Calculated properties

The reaction MoO2Cl2 → MoO2Cl2* (between the inhibitors) at a full inhibitor layer of 2,2,6,6-tetramethyl-3,5-heptanedione (enol) (bound by Hthd → C11H19O2* + ½ H2; 1.7 per nm²) on bare TiN(100) (1.78 nm² cell) was studied in rev-vdW-DF2//r2SCAN+rVV10 (remark: not checked against measurements; its electronic state is in doubt), where its reaction energy (from the separated reactants to the adsorbed products) equals -3.15 eV.